Computed values

With MACE-MPA-0+D3(BJ) (machine-learned potential), we obtain for Bi₂Sb₄SeTe₈ in Cm (+3.6% biaxial strain in the (001) plane, other dimensions held) an energy relative to the unstrained cell of 21.33 meV/atom and a mean in-plane stress, positive in tension of 2.771 GPa.
Calculations on C₅H₁₀N₁₀O₂ in P1̄ (at 1 GPa) with DD-RSH-CAM yield a calculated smallest direct gap of 7.031 eV.
Calculations on W₂MoSiC₄ in P3m1 (P3m1 order with 20% unlike pairs) with optB88-vdW yield a density of states within about 0.4 eV of the Fermi level of 0.525 states/eV per atom.
Calculations on In₂HfBr₂I₄ in C2/m with r2SCAN meta-GGA yield a formation energy of -1.1 eV per atom.